DFT results

Within r2SCAN+rVV10, Pt2TiS6 (space group P-31m) is found to have a net spin moment of 0.00 μB/atom. TiOF2 (space group Cmcm) was studied in HSE06, where its computed minimum direct energy gap equals 4.16 eV. Within HSE06, CaH6Sr2 (space group P-3m1, no. 164) is found to have a computed minimum direct energy gap of 3.81 eV. Within r2SCAN, Cu2GaPt2 (space group I4/mmm, no. 139) is found to have an average volume per atom of 13.5 Å^3/atom. As2Cu2Na (space group I4/mmm, no. 139) was studied in r2SCAN+rVV10, where its average volume per atom equals 17.0 Å^3/atom. NTa2 (space group Pnnm, no. 58) was studied in r2SCAN, where its net spin moment equals 0.00 μB/atom. Within HSE06 with spin-orbit coupling, P2Th (space group Pnma, no. 62) is found to have a signed inversion gap at the HSE06 level (positive if normal, negative if inverted) of -0.09 eV, an Eg (HSE06+SOC) of 0.00 eV and a topological bandgap Eg,topo (HSE06) of 0.00 eV. Within r2SCAN+rVV10, BeI4In2 (space group P2_1, no. 4) is found to have an average volume per atom of 36.1 Å^3/atom. Within r2SCAN, GeN2Sr (space group I-42d, no. 122) is found to have a crystal density of 5.46 g/cm³, an E_hull (compound itself excluded from the hull) of 23 meV per atom and an atomisation energy per atom of 4.52 eV atom⁻¹. Within r2SCAN+rVV10, Au2NaP (space group I4_1/amd, no. 141) is found to have a computed minimum direct energy gap of 1.38 eV. BPt3Rb (space group P6/mmm, no. 191) was studied in r2SCAN, where its solar absorption efficiency of a flat surface equals 44 %, its plasmonic FOM (−Re ε/Im ε) at 633 nm equals 0.00, its power reflection coefficient at 633 nm equals 45 %, its visible light transmission (VLT) at 10 nm film thickness equals 24 % and its absolute reflectance anisotropy between polarizations at 633 nm equals 14 points. BaNiSb3 (space group Pm-3m, no. 221) was studied in r2SCAN+rVV10, from the optical spectrum, where its plasma frequency of the conduction electrons equals 5.43 eV.